HSE06 predicts that CdCl2-type cobaltous chloride (uniaxial [11-20] strain of -0.8%) has a net spin moment of 1.00 μB per atom. r2SCAN predicts that rhodochrosite (MnCO3) (R-3c) (+1% biaxial strain in the (10-10) plane) has a net spin moment of 0.00 μB per atom.